DFT results

Calculations on a vertical CH/arsenene heterostructure of monolayers with r2SCAN+rVV10 with HSE06 band edges yield a conduction-band offset (CH minus arsenene) of 2.47 eV.

With r2SCAN+rVV10, we obtain for an Ar(110)/c-BN(110) junction a work of separation of 0.131 J/m2, a minimum interfacial distance of 3.12 Å and a potential step due to the interface dipole of -0.285 eV.